DFT results

Q: What does HISS give for Ni3 Y1 Zn2 (P6/mmm) (with the lattice vectors of YNi₃Cu₂)?
A: The magnetic moment per atom is 0.00 μB per atom.

Q: What does PBEsol give for Cl1 I1 Sr1 (P4/nmm) (with the lattice vectors of SrBrI)?
A: The lowest zone-center optical phonon frequency (negative if imaginary) is 30.31 cm-1, the one-third of the trace of the high-frequency dielectric tensor is 3.903, the static refractive index n(0) averaged over directions is 1.976 and the birefringence Δn (ne − no) is -0.011.